DFT results

Task: estimate the DFT (PBEsol) result for the band of the O-H stretch of hydrogen-bonded OH bonded to Si (the lower in wavenumber of 2 such; 2 modes per cell) at the reacting site after the step Ge-O-H* + HfCl4 → Ge-O-HfCl3* + HCl (earlier: GeCl4 binds at O-H and loses Cl as HCl, then H2O replaces the grafted group's Cl with OH, releasing HCl (three times)) on α-cristobalite SiO2(101) with 4.9 single silanols per nm² (1.6 nm² cell) (remark: not checked against measurements; the product may have lower forms; rough, from few k-points).
Answer: integrated IR absorption intensity per cell, summed over both in-plane polarisations 3000 km/mol